CuFeSb (space group C2/m) by r2SCAN meta-GGA -> total DOS at the Fermi energy calculated with SOC 0.44 per eV per atom
CdCu<sub>2</sub>Tl<sub>3</sub>F<sub>9</sub> (space group P-3m1) by r2SCAN meta-GGA -> total DOS at the Fermi energy calculated with SOC 0.12 per eV per atom
Bi<sub>3</sub>MgBa<sub>2</sub> (space group Pnma) by r2SCAN+rVV10 -> total DOS at the Fermi energy calculated with SOC 0.34 per eV per atom
SnCuAs (space group P3m1) by r2SCAN meta-GGA -> total DOS at the Fermi energy calculated with SOC 0.23 per eV per atom
MoWLa<sub>2</sub>C<sub>3</sub> (space group Cm) by r2SCAN meta-GGA -> total DOS at the Fermi energy calculated with SOC 0.31 per eV per atom
Ir<sub>2</sub>Y<sub>3</sub>Si<sub>2</sub> (space group Pbcm) by r2SCAN meta-GGA -> total DOS at the Fermi energy calculated with SOC 0.49 per eV per atom, atomization energy per atom with SOC 5.95 eV per atom
Al<sub>6</sub>PtRu<sub>5</sub> (space group Immm) by r2SCAN meta-GGA -> total DOS at the Fermi energy calculated with SOC 0.64 per eV per atom, atomization energy per atom with SOC 5.60 eV per atom
Y<sub>6</sub>GeSi<sub>2</sub>Te<sub>3</sub> (space group C2/m) by r2SCAN+rVV10 -> total DOS at the Fermi energy calculated with SOC 0.11 per eV per atom
HfLa<sub>2</sub>CaAs<sub>4</sub> (space group P2/m) by r2SCAN+rVV10 -> total DOS at the Fermi energy calculated with SOC 0.12 per eV per atom
Tc<sub>4</sub>U<sub>2</sub>La<sub>3</sub> (space group C2/m) by r2SCAN meta-GGA -> total DOS at the Fermi energy calculated with SOC 1.00 per eV per atom
Hf3AuIn2 (space group P4/mmm) by r2SCAN meta-GGA -> total DOS at the Fermi energy calculated with SOC 0.56 per eV per atom
Ga<sub>2</sub>InAu<sub>4</sub> (space group R-3m) by r2SCAN meta-GGA -> total DOS at the Fermi energy calculated with SOC 0.34 per eV per atom